First-principles data

an O vacancy in amorphous In-Ga oxide (In:Ga = 1:2), 180-atom sample no. 5 / HSE06 (relaxed in HSE06) + transition-state theory with r2SCAN prefactors (remark: a learned potential made the glass; not checked against measurements) / lg(D / cm² s⁻¹) at 100 °C for q = +2 -16.9 / lg(D / cm² s⁻¹) at 200 °C for q = +2 -13.7 / lg(D / cm² s⁻¹) at 300 °C for q = +2 -11.7 / lg(D / cm² s⁻¹) at 400 °C for q = +2 -10.3
an O vacancy in amorphous In-Ga oxide (In:Ga = 3:1), 180-atom sample no. 4 / HISS + transition-state theory with r2SCAN prefactors (remark: a learned potential made the glass; not checked against measurements; the highest saddle's energy is only estimated; corrected for the glass's own relaxation; a lower path may be missing) / lg(D / cm² s⁻¹) at 100 °C for q = +2 -19.1 / lg(D / cm² s⁻¹) at 200 °C for q = +2 -15.3 / lg(D / cm² s⁻¹) at 300 °C for q = +2 -12.9 / lg(D / cm² s⁻¹) at 400 °C for q = +2 -11.1
H_i defect in amorphous In-Zn oxide, cation ratio In:Zn = 2:1, mean over samples / r2SCAN + transition-state theory (remark: a learned potential made the glass; the activation energy is too high, to judge by measurements) / log₁₀(D / cm² s⁻¹) at 100 °C for E$_{F}$ = E$_{CBM}$, including trapping at q = -1 -18.6 / log₁₀(D / cm² s⁻¹) at 200 °C for E$_{F}$ = E$_{CBM}$, including trapping at q = -1 -15.0 / log₁₀(D / cm² s⁻¹) at 300 °C for E$_{F}$ = E$_{CBM}$, including trapping at q = -1 -12.6 / log₁₀(D / cm² s⁻¹) at 400 °C for E$_{F}$ = E$_{CBM}$, including trapping at q = -1 -11.0
O-site vacancy in a low-density amorphous InGaZnO$_{4}$ model (5.24 g/cm³), 168-atom sample no. 1 / DD-PBE0 + transition-state theory with r2SCAN prefactors (remark: a learned potential made the glass; not checked against measurements; corrected for the glass's own relaxation) / log₁₀(D / cm² s⁻¹) at 100 °C for E$_{F}$ = E$_{CBM}$, including trapping at q = 0 -39.9 / log₁₀(D / cm² s⁻¹) at 200 °C for E$_{F}$ = E$_{CBM}$, including trapping at q = 0 -31.6 / log₁₀(D / cm² s⁻¹) at 300 °C for E$_{F}$ = E$_{CBM}$, including trapping at q = 0 -26.3 / log₁₀(D / cm² s⁻¹) at 400 °C for E$_{F}$ = E$_{CBM}$, including trapping at q = 0 -22.6
oxygen vacancy (V_O) in amorphous indium gallium zinc oxide with In:Ga:Zn = 2:3:1, 174-atom sample no. 3 / r2SCAN + transition-state theory (remark: a learned potential made the glass; not checked against measurements) / log₁₀(D / cm² s⁻¹) at 100 °C for E$_{F}$ = E$_{CBM}$, including trapping at q = 0 -20.6 / log₁₀(D / cm² s⁻¹) at 200 °C for E$_{F}$ = E$_{CBM}$, including trapping at q = 0 -16.8 / log₁₀(D / cm² s⁻¹) at 300 °C for E$_{F}$ = E$_{CBM}$, including trapping at q = 0 -14.3 / log₁₀(D / cm² s⁻¹) at 400 °C for E$_{F}$ = E$_{CBM}$, including trapping at q = 0 -12.6
interstitial H in amorphous In-Ga-Zn oxide (In:Ga:Zn = 1:1:2), 162-atom sample no. 7 / DD-PBE0 + transition-state theory with r2SCAN prefactors (remark: a learned potential made the glass; the activation energy is too high, to judge by measurements; corrected for the glass's own relaxation) / lg(D / cm² s⁻¹) at 100 °C for q = +1 -18.1 / lg(D / cm² s⁻¹) at 200 °C for q = +1 -14.5 / lg(D / cm² s⁻¹) at 300 °C for q = +1 -12.1 / lg(D / cm² s⁻¹) at 400 °C for q = +1 -10.5
oxygen vacancy (V_O) in amorphous indium zinc oxide with In:Zn = 1:5, 150-atom sample no. 5 / r2SCAN + transition-state theory (remark: a learned potential made the glass; not checked against measurements) / lg(D / cm² s⁻¹) at 100 °C for q = +2 -17.9 / lg(D / cm² s⁻¹) at 200 °C for q = +2 -14.2 / lg(D / cm² s⁻¹) at 300 °C for q = +2 -11.9 / lg(D / cm² s⁻¹) at 400 °C for q = +2 -10.2
H_i defect in amorphous In-Zn oxide, cation ratio In:Zn = 5:1, mean over samples / HSE06 (relaxed in HSE06) + transition-state theory with r2SCAN prefactors (remark: a learned potential made the glass; the activation energy is too high, to judge by measurements) / lg(D / cm² s⁻¹) at 100 °C for q = +1 -17.4 / lg(D / cm² s⁻¹) at 200 °C for q = +1 -14.1 / lg(D / cm² s⁻¹) at 300 °C for q = +1 -11.9 / lg(D / cm² s⁻¹) at 400 °C for q = +1 -10.4
oxygen vacancy (V_O) in amorphous gallium zinc oxide with Ga:Zn = 1:2, mean over samples / HSE06 + transition-state theory with r2SCAN prefactors (remark: a learned potential made the glass; not checked against measurements) / lg(D / cm² s⁻¹) at 100 °C for q = +2 -21.5 / lg(D / cm² s⁻¹) at 200 °C for q = +2 -17.1 / lg(D / cm² s⁻¹) at 300 °C for q = +2 -14.3 / lg(D / cm² s⁻¹) at 400 °C for q = +2 -12.3
oxygen vacancy (V_O) in amorphous gallium zinc oxide with Ga:Zn = 2:1, 168-atom sample no. 6 / DD-PBE0 + transition-state theory with r2SCAN prefactors (remark: a learned potential made the glass; not checked against measurements; the highest saddle's energy is only estimated) / log₁₀(D / cm² s⁻¹) at 100 °C for E$_{F}$ = E$_{CBM}$, including trapping at q = 0 -49.6 / log₁₀(D / cm² s⁻¹) at 200 °C for E$_{F}$ = E$_{CBM}$, including trapping at q = 0 -39.3 / log₁₀(D / cm² s⁻¹) at 300 °C for E$_{F}$ = E$_{CBM}$, including trapping at q = 0 -32.6 / log₁₀(D / cm² s⁻¹) at 400 °C for E$_{F}$ = E$_{CBM}$, including trapping at q = 0 -27.9
H_i defect in amorphous Ga-Zn oxide, cation ratio Ga:Zn = 5:1, 174-atom sample no. 6 / HISS + transition-state theory with r2SCAN prefactors (remark: a learned potential made the glass; the activation energy is too high, to judge by measurements) / log₁₀(D / cm² s⁻¹) at 100 °C for E$_{F}$ = E$_{CBM}$, including trapping at q = -1 -28.6 / log₁₀(D / cm² s⁻¹) at 200 °C for E$_{F}$ = E$_{CBM}$, including trapping at q = -1 -22.6 / log₁₀(D / cm² s⁻¹) at 300 °C for E$_{F}$ = E$_{CBM}$, including trapping at q = -1 -18.7 / log₁₀(D / cm² s⁻¹) at 400 °C for E$_{F}$ = E$_{CBM}$, including trapping at q = -1 -15.9
an O vacancy in amorphous Ga-Zn oxide (Ga:Zn = 1:1), 162-atom sample no. 8 / HSE06 (relaxed in HSE06) + transition-state theory with r2SCAN prefactors (remark: a learned potential made the glass; not checked against measurements) / lg(D / cm² s⁻¹) at 100 °C for q = +2 -30.3 / lg(D / cm² s⁻¹) at 200 °C for q = +2 -23.8 / lg(D / cm² s⁻¹) at 300 °C for q = +2 -19.6 / lg(D / cm² s⁻¹) at 400 °C for q = +2 -16.7
oxygen vacancy (V_O) in amorphous indium zinc oxide with In:Zn = 1:3, 153-atom sample no. 4 / r2SCAN + transition-state theory (remark: a learned potential made the glass; not checked against measurements) / lg(D / cm² s⁻¹) at 100 °C for q = +2 -18.9 / lg(D / cm² s⁻¹) at 200 °C for q = +2 -15.5 / lg(D / cm² s⁻¹) at 300 °C for q = +2 -13.4 / lg(D / cm² s⁻¹) at 400 °C for q = +2 -11.9
H interstitial in amorphous In-Ga-Zn-O (In:Ga:Zn = 4:2:3), 168-atom sample no. 3 / HISS + transition-state theory with r2SCAN prefactors (remark: a learned potential made the glass; the activation energy is too high, to judge by measurements; corrected for the glass's own relaxation) / log₁₀(D / cm² s⁻¹) at 100 °C for E$_{F}$ = E$_{CBM}$, including trapping at q = -1 -20.0 / log₁₀(D / cm² s⁻¹) at 200 °C for E$_{F}$ = E$_{CBM}$, including trapping at q = -1 -16.0 / log₁₀(D / cm² s⁻¹) at 300 °C for E$_{F}$ = E$_{CBM}$, including trapping at q = -1 -13.4 / log₁₀(D / cm² s⁻¹) at 400 °C for E$_{F}$ = E$_{CBM}$, including trapping at q = -1 -11.5
H_i defect in amorphous In-Ga oxide, cation ratio In:Ga = 2:1, mean over samples / HISS + transition-state theory with r2SCAN prefactors (remark: a learned potential made the glass; the activation energy is too high, to judge by measurements) / log₁₀(D / cm² s⁻¹) at 100 °C for E$_{F}$ = E$_{CBM}$, including trapping at q = -1 -20.0 / log₁₀(D / cm² s⁻¹) at 200 °C for E$_{F}$ = E$_{CBM}$, including trapping at q = -1 -15.9 / log₁₀(D / cm² s⁻¹) at 300 °C for E$_{F}$ = E$_{CBM}$, including trapping at q = -1 -13.3 / log₁₀(D / cm² s⁻¹) at 400 °C for E$_{F}$ = E$_{CBM}$, including trapping at q = -1 -11.5
an O vacancy in amorphous In-Ga-Zn oxide (In:Ga:Zn = 2:1:2), 161-atom sample no. 1 / HISS + transition-state theory with r2SCAN prefactors (remark: a learned potential made the glass; not checked against measurements; corrected for the glass's own relaxation) / lg(D / cm² s⁻¹) at 100 °C for q = +2 -20.7 / lg(D / cm² s⁻¹) at 200 °C for q = +2 -16.6 / lg(D / cm² s⁻¹) at 300 °C for q = +2 -13.9 / lg(D / cm² s⁻¹) at 400 °C for q = +2 -12.1
interstitial H in amorphous Ga2O3, 180-atom sample no. 2 / HSE06 (relaxed in HSE06) + transition-state theory with r2SCAN prefactors (remark: a learned potential made the glass; the activation energy is too high, to judge by measurements) / log₁₀(D / cm² s⁻¹) at 100 °C for E$_{F}$ = E$_{CBM}$, including trapping at q = -1 -23.0 / log₁₀(D / cm² s⁻¹) at 200 °C for E$_{F}$ = E$_{CBM}$, including trapping at q = -1 -18.4 / log₁₀(D / cm² s⁻¹) at 300 °C for E$_{F}$ = E$_{CBM}$, including trapping at q = -1 -15.3 / log₁₀(D / cm² s⁻¹) at 400 °C for E$_{F}$ = E$_{CBM}$, including trapping at q = -1 -13.2
H interstitial in amorphous In-Ga-Zn-O (In:Ga:Zn = 1:3:2), mean over samples / HISS + transition-state theory with r2SCAN prefactors (remark: a learned potential made the glass; the activation energy is too high, to judge by measurements) / lg(D / cm² s⁻¹) at 100 °C for q = +1 -19.8 / lg(D / cm² s⁻¹) at 200 °C for q = +1 -15.9 / lg(D / cm² s⁻¹) at 300 °C for q = +1 -13.3 / lg(D / cm² s⁻¹) at 400 °C for q = +1 -11.5
H interstitial in amorphous In-Ga-Zn-O (In:Ga:Zn = 2:1:3), 162-atom sample no. 7 / r2SCAN + transition-state theory (remark: a learned potential made the glass; the activation energy is too high, to judge by measurements) / lg(D / cm² s⁻¹) at 100 °C for q = +1 -17.7 / lg(D / cm² s⁻¹) at 200 °C for q = +1 -14.3 / lg(D / cm² s⁻¹) at 300 °C for q = +1 -12.1 / lg(D / cm² s⁻¹) at 400 °C for q = +1 -10.5
H interstitial in amorphous In-Ga-Zn-O (In:Ga:Zn = 1:4:1), 174-atom sample no. 1 / HSE06 + transition-state theory with r2SCAN prefactors (remark: a learned potential made the glass; the activation energy is too high, to judge by measurements) / log₁₀(D / cm² s⁻¹) at 100 °C for E$_{F}$ = E$_{CBM}$, including trapping at q = -1 -17.5 / log₁₀(D / cm² s⁻¹) at 200 °C for E$_{F}$ = E$_{CBM}$, including trapping at q = -1 -14.1 / log₁₀(D / cm² s⁻¹) at 300 °C for E$_{F}$ = E$_{CBM}$, including trapping at q = -1 -11.9 / log₁₀(D / cm² s⁻¹) at 400 °C for E$_{F}$ = E$_{CBM}$, including trapping at q = -1 -10.5
an O vacancy in amorphous In-Ga-Zn oxide (In:Ga:Zn = 2:1:1), 171-atom sample no. 8 / HSE06 (relaxed in HSE06) + transition-state theory with r2SCAN prefactors (remark: a learned potential made the glass; not checked against measurements) / log₁₀(D / cm² s⁻¹) at 100 °C for E$_{F}$ = E$_{CBM}$, including trapping at q = 0 -23.4 / log₁₀(D / cm² s⁻¹) at 200 °C for E$_{F}$ = E$_{CBM}$, including trapping at q = 0 -18.9 / log₁₀(D / cm² s⁻¹) at 300 °C for E$_{F}$ = E$_{CBM}$, including trapping at q = 0 -16.0
H_i defect in amorphous In-Zn oxide, cation ratio In:Zn = 1:1, 162-atom sample no. 2 / r2SCAN + transition-state theory (remark: a learned potential made the glass; the activation energy is too high, to judge by measurements) / lg(D / cm² s⁻¹) at 100 °C for q = +1 -16.6 / lg(D / cm² s⁻¹) at 200 °C for q = +1 -13.6 / lg(D / cm² s⁻¹) at 300 °C for q = +1 -11.7 / lg(D / cm² s⁻¹) at 400 °C for q = +1 -10.4
H interstitial in amorphous In-Ga-Zn-O (In:Ga:Zn = 3:1:1), 168-atom sample no. 4 / HISS + transition-state theory with r2SCAN prefactors (remark: a learned potential made the glass; the activation energy is too high, to judge by measurements; the highest saddle's energy is only estimated) / lg(D / cm² s⁻¹) at 100 °C for q = +1 -16.4 / lg(D / cm² s⁻¹) at 200 °C for q = +1 -13.3 / lg(D / cm² s⁻¹) at 300 °C for q = +1 -11.2 / lg(D / cm² s⁻¹) at 400 °C for q = +1 -9.8
interstitial H in amorphous In-Ga-Zn oxide (In:Ga:Zn = 1:1:4), mean over samples / HSE06 (relaxed in HSE06) + transition-state theory with r2SCAN prefactors (remark: a learned potential made the glass; the activation energy is too high, to judge by measurements) / log₁₀(D / cm² s⁻¹) at 100 °C for E$_{F}$ = E$_{CBM}$, including trapping at q = -1 -17.1 / log₁₀(D / cm² s⁻¹) at 200 °C for E$_{F}$ = E$_{CBM}$, including trapping at q = -1 -13.7 / log₁₀(D / cm² s⁻¹) at 300 °C for E$_{F}$ = E$_{CBM}$, including trapping at q = -1 -11.5 / log₁₀(D / cm² s⁻¹) at 400 °C for E$_{F}$ = E$_{CBM}$, including trapping at q = -1 -10.0